Calculated properties

OSG network (SiCOH) of composition Si27C18O45H54 with 1.5 silicon atoms per CH3 group, reaction Si-CH3 + HBr → Si-Br + CH4 of one molecule with one Si-CH3 bond, at one 1.85 Å bond picked for a low product, with the attacked Si bonded to 3 O and 1 C, and the leaving C to 3 H and 1 Si at angles of 111°, 111° and 111° to the bond, at the transition state by r2SCAN+rVV10 (remark: the glass is a bond-switching model) => Bader charge on Si at the site of attack 3.16 e, Bader charge on the leaving C atom -0.28 e, Bader charge of the bromine from the molecule -0.71 e, Bader charge on the transferred H atom -0.06 e